## tetragonal scheelite BiVO4
PBEsol results
softest optical mode frequency at q = 0 (negative if unstable): 69.74 cm^-1

## Rh3AsP (I212121)
r2SCAN results
distance from phosphorus to the furthest atom in its first coordination sphere: 2.497 Å